Calculated properties

## WC (space group P-6m2), Bi-on-W substitution, Δμi ≤ 0 and vacancy E_f ≥ 0 as the only bounds on the rich limits, no limits from other compounds
RPBE on r2SCAN geometries results
remark: not checked against measurements
Bi impurity formation energy in the W-rich limit, referenced to bulk Bi: 8.15 eV
Bi impurity formation energy in the C-rich limit, referenced to bulk Bi: 7.75 eV

## the reactant complex of the gas-phase protolysis Sc(NH2)2Br + NH3 → Sc(NH2)3 + HBr, singlet
ωB97X-D3(BJ) results
Sc–Br distance (bond broken in the reaction): 2.52 Å
Mayer bond index of the Sc-Br bond that the reaction cleaves: 0.86
H–N distance (bond broken in the reaction): 1.02 Å
Mayer bond index of the H-N bond that the reaction cleaves: 0.96
separation of the scandium and nitrogen atoms between which the reaction forms a bond: 2.30 Å
Mayer bond order (MBO) of the Sc–N bond created during the reaction: 0.35

## Y/W co-doped tetragonal ZrO2 (P42/nmc) with 6.25% Y and 3.12% W on the cation sites, zero stress, one Zr29Y2WO64 special quasirandom structure (SQS)
DFT (PBEsol) results
remark: not checked against measurements
theoretical VBM–CBM gap (counting any defect levels): 3.00 eV

## amorphous InGaZnO4 generated with a cooling rate of 270 K/ps, O atom (bonded to 2 Ga and 1 Zn; 3.80 Å from the defect) at interstitial H (charge +1; as a hydroxyl; nearest metals Zn at 2.3 Å, Zn at 2.5 Å, Ga at 2.7 Å, Ga at 3.0 Å and In at 3.0 Å)
LAK on r2SCAN geometries results
remark: such values missed their lab check; a learned potential made the glass
¹⁷O NMR quadrupolar coupling parameter C_Q: 5.49 MHz